* ScLiSe$_{2}$ (space group #113): PET-OMat-S (machine-learned potential) volume per atom 21.3 Å³ per atom
* CsRbTlSb (space group Imm2): DFT-r2SCAN volume per atom 43.8 Å³ per atom